DFT results

compound, theory, ACFDT-RPA formation energy [eV atom⁻¹]
cubic AlV2O4, the RPA on formation and cohesion (on r²SCAN's orbitals), -2.72